Simulation summary

a Ge vacancy near the interface of Al2O3 on Ge(001), 7.6 Å into the Ge from interface 1, the upper (001) face of Ge against Al2O3, at a site bonded to 4 Ge / r2SCAN meta-GGA (remark: one site in one model; one charge is only metastable; not converged with the cell's size; the same calculation in HSE06 missed its lab check) / Fermi energy relative to the Ge VBM at which charge states 0 and -1 are equally stable: -0.17 eV / Fermi energy relative to the Ge VBM at which charge states -1 and -2 are equally stable: -0.03 eV
Ge monovacancy near the interface between GeO2 and Ge(001), d = 3.5 Å into Ge from interface 1, 4 bonded Ge neighbours / HSE06 hybrid DFT (remark: one site in one model; one charge is only metastable; not converged with the cell's size; this method missed its lab check) / Fermi energy relative to the Ge VBM at which charge states -2 and -3 are equally stable: 0.78 eV / CTL (-2/-3) depth below the Ge CBM: -0.12 eV / trap energy ET − EV for the -2/-3 transition, with respect to the a-GeO2 valence band: 4.32 eV / (-2/-3) charge transition level below the CBM of amorphous GeO2: 0.86 eV